TaNb4CN4 in P-6m2, O_N defect (next to 6 Nb), 1 in 16 by GGA-PBE → density of states within about 0.4 eV of the Fermi level 0.244 states/eV per atom